Computed values

Task: estimate the rev-vdW-DF2 result for Rh(cyclo[CCHCHCHCH])(CO)2 adsorbed on Rh(211).
Answer: shortest bond from adsorbate Rh to surface Rh 2.66 Å, minimum bond length from adsorbed-species carbon to surface rhodium 1.92 Å, longest rhodium-carbon bond length in the adsorbate 2.11 Å, longest C-C bond length in the adsorbate 1.48 Å and C–O bond length in the adsorbate 1.18 Å